First-principles data

Compound; Space group; Method; Coherence fraction κ_C/(κ_P + κ_C) at 300 K from r2SCAN BTE calculations [%]; r2SCAN Boltzmann-transport lattice thermal conductivity anisotropy (highest/lowest direction) at 300 K; Smallest principal value of the lattice thermal conductivity tensor at 300 K from the Boltzmann transport equation with r²SCAN [W/m·K]; r2SCAN BTE mode-averaged phonon linewidth normalized by frequency at 300 K [%]; Average lattice thermal conductivity at 300 K from the Boltzmann transport equation with r2SCAN [W/m·K]
Ag2ZnGeTe4; I-4; Boltzmann equation in r²SCAN+rVV10; 7.37; 1.06; 1.18; 3.97; 1.23